Simulation summary

WMoSTe3 (space group Pm) by PBEsol+DMFT → long-time d-shell moment in the paramagnet (maximum over sites) 0.000 μ_B, largest instantaneous d-electron local moment 1.757 μ_B
intermetallic ScZrRh$_2$ (space group Fm$\bar{3}$m), (110)-oriented surface, 4.6 Å thick film by PBEsol+DMFT → long-time d-shell moment in the paramagnet (maximum over sites) 0.033 μ_B, largest instantaneous d-electron local moment 1.201 μ_B, quasiparticle mass enhancement 1/Z 1.032
intermetallic FeCo$_2$Ga (space group Fm$\bar{3}$m), substitutional Zn on the Co site, Zn doping level: 12.5% by PBEsol+DMFT → long-time d-shell moment in the paramagnet (maximum over sites) 2.478 μ_B, largest instantaneous d-electron local moment 2.699 μ_B
intermetallic Fe$_4$PtNi, (110)-oriented slab, around 8 Å in thickness, indices relative to the ordered structure's axes by PBEsol+DMFT → long-time d-shell moment in the paramagnet (maximum over sites) 2.621 μ_B, largest instantaneous d-electron local moment 2.829 μ_B